Crystal & Symmetry & System & Functional & Remark & Result & measured \\
\hline
Sn$_4$SSe$_7$ & C2 & - & r2SCAN & - & cell length a 12.01 angstrom; b-axis lattice constant 6.103 angstrom; lattice constant c 12.10 angstrom; ρ 4.569 g/cm3; ⟨d$_{NN}$⟩ 2.515 angstrom; lattice parameter β (conventional cell) 119.7 degrees & - \\
InGa5N6 & Cm & neutral Ga vacancy (site 5 of 5), 36-atom cell & PBEsol & - & theoretical maximum bandgap in the neighbourhood of the Fermi energy 0.791 eV; theoretical energy of the lowest unoccupied state relative to the highest occupied state 0.000 eV & - \\
NbN & I41md & (110) surface, 6.1 Å film & PBEsol & doubtful: the gap is so narrow that the bands may be crossed or inverted & theoretical minimum direct energy gap 0.268 eV & - \\
MoWS$_3$Te & Imm2 & neutral point defect V$_{Mo}$ (site 1 of 2), 24-site supercell, all Δμ = 0 relative to the elemental phases & PBEsol & doubtful: it includes the strain energy of another functional's geometry & formation enthalpy 6.44 eV & - \\
Sr2LaRuO6 & R-3 & Hf substituting for La, 1 in 4 & PBE & not the ground state; doubtful & total spin magnetic moment of the cell 11 μ_B & - \\
TaRe & Cmmm & neutral Re vacancy, 32-atom cell, Re-rich & PET-OMAD-S (machine-learned potential) & - & formation enthalpy 2.91 eV & - \\
Re$_3$MoS$_4$Te$_4$ & R3m & point defect P$_{S}$ (next to 3 Re), on 1 of 8 sublattice sites & PBE & doubtful & DOS near E$_F$ (about ±0.4 eV) 0.350 states/eV per atom & - \\
In$_2$MgSb(010) surface & Cm & thickness t = 4.1 Å & PBEsol & - & DOS near E$_F$ (about ±0.2 eV) 0.506 states/eV per atom & - \\
BeZnO2 & I-42d & (110) surface, 7.6 Å film & HSE06@PBE & - & electron affinity (EA) 3.34 eV & - \\
AlGaSc$_2$N$_4$(110) surface & P4/mmm & thickness t = 10.8 Å & PBEsol & - & valence band maximum below the vacuum level 3.82 eV & - \\
NbWS3Se & P3m1 & Cr substituting for Nb, 1 in 4 & PBE+D3(BJ) & - & cell length a 3.225 angstrom; lattice constant c 12.21 angstrom; ⟨d$_{NN}$⟩ (dopant site, 6-fold coordination) 2.411 angstrom; relative change in mean atomic volume -1.679 % & - \\
Cu2O & Pn-3m & (111) surface, 4.9 Å film & rigid-ion Morse (force field) & - & surface energy 0.72 J/m2 & - \\
TiSi3C4 & P3m1 & (11-20) surface, 4.7 Å film & r2SCAN & - & workfunction 4.67 eV & - \\
NbMoReS6 & - & neutral S vacancy (next to 2 Mo and 1 Nb) in a sheet, 27-atom cell & PBE & - & electron affinity (EA) 4.80 eV & - \\
Al$_2$In$_2$N$_3$P(010) surface & Cm & thickness t = 3.5 Å & PBEsol & - & theoretical minimum direct energy gap 2.179 eV & - \\
Co3Ni2Cu3Al8 & Pmm2 & - & PBEsol & - & DOS near E$_F$ (about ±0.4 eV) 0.388 states/eV per atom; spin polarization near the Fermi level 3.71 %; maximum local spin moment 0.425 μ_B & - \\
rock-salt calcium oxide(001) surface & - & thickness t = 14.5 Å & HSE06@PBE & - & theoretical energy band gap 4.32 eV & bulk CaO (rock-salt, Fm-3m): band gap = 7.09 eV \\
MoNbSe$_4$ & P$\bar{6}$m2 & - & r2SCAN+D3(BJ) & - & cell length a 3.380 angstrom; lattice constant c 12.88 angstrom & - \\
InGaP2 & P3m1 & (11-20) surface, 6.1 Å film & PBE & - & valence band maximum below the vacuum level 5.52 eV & - \\
NbTaN(100) surface & P4/nmm & thickness t = 7.9 Å & PET-MAD-S 1.6 (machine-learned potential) & - & surface energy 2.86 J/m2 & - \\
Al$_2$Ga$_3$P$_4$As & Imm2 & neutral point defect V$_{Ga}$ (next to 1 As and 3 P), 30 atoms per supercell & PBE & - & avg. 1NN radial relaxation around the defect (+ outward, − inward) -0.159 angstrom; largest host-atom relaxation distance 0.371 angstrom & - \\
2H-gallium(II) sulfide & - & 2D slab, layer count 2 & LDA & - & electron affinity (EA) 3.91 eV & - \\
NbAlN$_2$Br$_2$ & Pm & 2D slab, 1-layer & vdW-DF-cx & - & enthalpy of formation -1.10 eV/atom & - \\
nitratine (sodium nitrate) & - & - & r2SCAN & - & cell length a 5.067 angstrom; lattice constant c 16.24 angstrom & a = 5.07, c = 16.829 Å (soda niter (calcite type), 298 K, X-ray diffraction) \\